The P–P complex (P_Si–P_Si) in beta-N₄Si₃ (P6₃/m, hexagonal) (charge +1, spin 1/2, about C1 symmetry, nucleus: N with 1 P at 1.69 Å and 2 Si at 1.72 to 1.76 Å, 1.69 Å from the atom with the most spin) was studied in DFT-HSE06 (remark: this charge is never the stable one), where its ¹⁴N Fermi contact hyperfine constant equals 48.3 MHz, its ¹⁴N anisotropic hyperfine constant b (A∥ = a + 2b) equals 4.37 MHz, its ¹⁴N nuclear quadrupole coupling constant equals -2.74 MHz, its nuclear quadrupole coupling asymmetry η equals 0.65, its net unpaired spin inside the atomic Voronoi polyhedron equals 0.099 electrons and its Ns↑ − Ns↓ in the atom's PAW sphere equals 0.015 electrons.
The Si–vacancy complex (Si_Ga–v_Ga) in GaN (charge +1, spin 3/2, about C1 symmetry, nucleus: N with 3 Ga at 1.92 to 1.94 Å, 3.6 Å from the atom with the most spin, mean of 2 alike) was studied in r²SCAN on HSE06 geometries (remark: a state with opposed spins is lower; the ground state is unsure; in a test radical the isotropic part was over 25% off the all-electron value), where its ¹⁴N Fermi contact hyperfine constant equals 20.0 MHz and its ¹⁴N anisotropic hyperfine constant b (A∥ = a + 2b) equals 12.6 MHz.